{"compound": "Pd2NbAl", "space_group": "Fm-3m", "system": "(100) surface", "method": "r²SCAN", "E_surf [J/m²]": 1.91}
{"compound": "Ag2Au2In", "space_group": "C2/c", "system": "(111) surface", "method": "r²SCAN", "E_surf [J/m²]": 0.87}
{"compound": "Ac2Ga2Te", "space_group": "R-3m", "system": "(01-18) surface", "method": "r2SCAN+D4", "E_surf [J/m²]": 1.04}
{"compound": "MgZnS2", "space_group": "P-4m2", "system": "(112) surface", "method": "r2SCAN+rVV10", "E_surf [J/m²]": 0.72}
{"compound": "InGaO3 II", "system": "(10-12)-oriented surface", "method": "r²SCAN", "E_surf [J/m²]": 1.42}
{"compound": "MgRhP", "space_group": "P-62m", "system": "(20-21) surface", "method": "r²SCAN", "E_surf [J/m²]": 1.20}
{"compound": "Fe4AlGe", "space_group": "P3m1", "system": "(0001) surface", "method": "r²SCAN", "E_surf [J/m²]": 1.49}
{"compound": "Rh4GeAs3", "space_group": "Pm", "system": "(001)-oriented surface", "method": "r²SCAN", "E_surf [J/m²]": 1.12}